formula  symmetry  case  functional  remark  result
columbite-type magnesium metavanadate  -  interstitial Mg, in the growth that favours it most  r²SCAN with HSE06 band edges  further charges may be stable  formation energy with the Fermi level at midgap 1.18 eV
In2TeSe  P-6m2, no. 187  neutral missing Se atom, Se-rich  r²SCAN+rVV10  -  unrelaxed E_form 3.20 eV; change in net magnetisation 0.0 μ_B
Bi2Sc2Ba2S(103) slab  I4/mmm, no. 139  terminated by half a layer of ScS, with Bi beneath  r²SCAN+rVV10  -  Sc surface-atom displacement along the outward normal, referenced to the slab center -0.27 Å; S surface-atom displacement along the outward normal, referenced to the slab center 0.09 Å
NiBaSi2(011) slab  Pmmn, no. 59  Ba-terminated, with Si beneath  DFT-r2SCAN  -  Ba surface-atom displacement along the outward normal, referenced to the slab center -0.03 Å
monoclinic zirconium oxide  P2_1/c, no. 14  defect pair of O-site F and O-site N  PBE0  F_O–N_O(+5) may not be converged  ε(+5/+3) − E_v 1.70 eV
γ′-AlCu3(010) slab  -  terminated by half a layer of Cu, with CuAl beneath  DFT-r2SCAN  -  surface energy per unit area 1.72 J/m^2
CuTb2Ge4O12(111) slab  P-1, no. 2  GeO-terminated, with O beneath  DFT-r2SCAN  4f moments left out  sphere-integrated magnetisation of the outermost copper atoms 0.66 μ_B
Mg2SnGeN4  Pmn21  -  DFT-r2SCAN  -  ΔH_f -0.60 eV/atom